crystal; case; functional; remark; result
isolated slab with 6 metal-atom layers built from bulk ferroelectric Pca21 ZrO₂ in the (001) orientation; 2 HF added per 27 Å² cell on each of the two surfaces, polar c axis, (+) and (−) faces those of the as-cut slab; PBEsol on r²SCAN+rVV10 geometries; "not checked against measurements; the film left that phase as it relaxed, and what it became depends on the search; rough, as the bare film leaves this phase"; integral adsorption energy per HF, starting from the uncovered film (negative for exothermic uptake) -2.152 eV
a free-standing (001) film of 6 cation layers cut from polar orthorhombic (Pca21) Hf0.5Zr0.5O2; polar axis c, Hf and Zr in alternate planes, with 1 × (Cl⁻ added on the positive face and H⁺ added on the negative face) per 26 Å² cell; LDA on r²SCAN+rVV10 geometries; "not checked against measurements; rough, as the bare film leaves this phase"; ΔE_rxn per pair of charges added to the faces (clean-slab reference, HCl consumed, exothermic if negative) -2.254 eV
isolated slab with 6 metal-atom layers built from bulk ferroelectric Pca21 HfO₂ in the (001) orientation; 3 H₂O added per 26 Å² cell on each of the two surfaces, polar c axis, (+) and (−) faces those of the as-cut slab; one-shot HSE06 on r²SCAN+rVV10 orbitals and geometries; "the same calculation in r2SCAN+rVV10 missed its lab check; the film left that phase as it relaxed, and what it became depends on the search; rough, as the bare film leaves this phase"; integral adsorption energy per H₂O, starting from the uncovered film (negative for exothermic uptake) -0.892 eV